[TASK] S on N's site with added H near the interface of SiO2 on the polar faces of GaN, 3.9 Å deep in GaN, interface 1, Ga-face (0001) GaN/SiO₂ (remark: one site in one model; shallow levels aren't counted): equilibrium trap charge state with the Fermi level at Ev of GaN = 2 e, stable charge q at the GaN conduction-band edge Fermi level position = 0.00 e